monoclinic Li$_4$NiPd$_3$O$_8$ [C2/m]
functional: r²SCAN+U
electron effective mass m* along a direction tilted 17° from the reciprocal axis a*: 0.38 m0
electron effective mass at 17° from the c axis: 0.83 m0
effective mass of electrons along the crystallographic b axis: 1.2 m0

monoclinic RbPb$_3$Cl$_7$ [C2/m]
functional: r²SCAN+rVV10
electron effective mass m* along a direction tilted 17° from the reciprocal axis a*: 0.35 m0
effective mass of electrons along the crystallographic b axis: 0.53 m0
electron effective mass at 17° from the c axis: 1.9 m0

tetragonal NaLi$_3$GeO$_4$ [I4$_1$/a]
functional: r²SCAN
electron effective mass in the ab plane: 0.51 m0
effective mass of electrons along the crystallographic c axis: 0.53 m0

SrVTeO6 [P312]
functional: r²SCAN
electron effective mass in the ab plane: 12 m0